Calculated properties

[GGA-PBEsol] cubic Tl2SnCl6 (space group Fm-3m), +1.5% equibiaxial strain in (001), other strain components zero: strain energy per atom = 1.084 meV atom⁻¹, mean in-plane stress (negative in compression) = 0.551 GPa
[HSE] cubic RuAgP (space group F-43m): DOS within ~0.2 eV of EF = 0.406 states/eV per atom, mean carrier speed at the Fermi energy = 7.421 10⁵ m/s
[HSE] orthorhombic SrPd3B (space group Imma): theoretical band gap = 0.00 eV
[BEEF-vdW] Mn4HgGaC2 (space group P-6m2): net magnetization = 1.08 Bohr magnetons per atom
[BLYP] orthorhombic IrPtCu2Al2 (space group Fmm2): theoretical band gap = 0.00 eV
[HISS] monoclinic NaBiTi2O6 (space group C2/c) (remark: without LO-TO splitting): highest phonon wavenumber at q = 0 (without LO–TO splitting) = 930 1/cm
[HSE06+D3] rhombohedral As2S2Se (space group R-3m), (0001)-plane biaxial strain: +1.5%: cell volume per atom = 21.5 A^3/atom
[vdW-DF-cx] monoclinic Rb2NbBr2I4 (space group C2/m): formation energy = -1.54 eV atom⁻¹
[r2SCAN+rVV10] monoclinic CaSnCl4 (space group C2/m), +3.6% equibiaxial strain in (100), other strain components zero: theoretical minimum direct energy gap = 3.334 eV
[OFR2] triclinic AgGa3AsPSe2 (space group P1) (remark: doubtful: it includes the strain energy of another functional's geometry): formation energy = -0.43 eV atom⁻¹
[HSE] changchengite (IrBiS), -3.6% axial strain along [001] at fixed cross-section (remark: doubtful): directionally averaged hole effective mass (harmonic mean) = 0.356 m_e
[HSE] tetragonal AgRuNi2C (space group P4/mmm): lowest ω_opt(Γ) (< 0 if imaginary) = 106.9 1/cm
[GGA-PBEsol] tetragonal Zr4FeIr3 (space group I4/mmm): net magnetization = 0.20 Bohr magnetons per atom
[WC] Ta6Mo (space group I4/mmm): cell volume per atom = 17.4 A^3/atom
[LDA+SOC] tetragonal KLaBr4 (space group P4/mmm): formation energy = -2.20 eV atom⁻¹
[optB86b-vdW] rhombohedral CoNi (space group R-3m): cell volume per atom = 10.6 A^3/atom
[r²SCAN] orthorhombic GePb3 (space group Pmmn): cell volume per atom = 36.8 A^3/atom
[r²SCAN] rhombohedral RuCo3Ni3 (space group R3m): cell volume per atom = 11.3 A^3/atom
[PET-OMat-S (machine-learned potential)] hexagonal Fe6GaGe (space group P-6m2): lowest ω_opt(Γ) (< 0 if imaginary) = 131.1 1/cm
[GGA-PBEsol] orthorhombic tridymite (SiO2) (space group C2221), ε_[100] = +2%, uniaxial: electron band mass = 0.56 m_e [experiment: SiO2 (amorphous): electron mass 0.5 m_e (film, tunnelling effective mass, thermally grown thin oxide, Fowler-Nordheim tunnelling)]
[optPBE-vdW] monoclinic Al3B5N6Sb2 (space group Pm) (remark: doubtful: it includes the strain energy of another functional's geometry): formation energy = -0.31 eV atom⁻¹
[MACE-MPA-0 (machine-learned potential)] orthorhombic AlWTiHf2N5 (space group Imm2): bulk modulus B = 256 GPa
[rev-vdW-DF2] monoclinic TiMn2Te6 (space group C2/m), under +1.5% shear between [010] and [001]: DOS within ~0.2 eV of EF = 0.570 states/eV per atom, spin polarization near EF = -46.22 %, maximum site-projected spin moment = 2.665 μ_B, strain energy per atom = 0.328 meV atom⁻¹, shearing stress = 0.268 GPa
[GGA-PBEsol] tetragonal BaLaFe4O7 (space group I-4): cell volume per atom = 14.1 A^3/atom